DFT results

formula  system  theory  remark  shortest N-Si distance from the solute [Å]  shortest N-Mo distance from the solute [Å]  Bader charge of the N solute [e]  Voronoi volume of the N solute [Å³]
interstitial N at the coincidence interface of tetragonal MoSi2(110) with β-Si3N4(0001)  optimal segregation site, A = 0.53 nm² per solute, coincidence lattice of 3:1 surface meshes, azimuthal rotation 29.9°, Si₃N₄ strained by 3.1% and 2.8%  DFT-r2SCAN  an idealized interface, with no sites tried inside the Si3N4  1.71  2.23  -2.16  11.0
interstitial N at the coincidence interface of tetragonal MoSi2(110) with N-terminated WC-type TaN(0001)  optimal segregation site, A = 0.71 nm² per solute, coincidence lattice of 4:9 surface meshes, azimuthal rotation 0.1°, TaN strained by 2.8% and 2.5%  DFT-r2SCAN  an idealized interface, with no sites tried inside the TaN  1.72  2.34  -2.35  10.4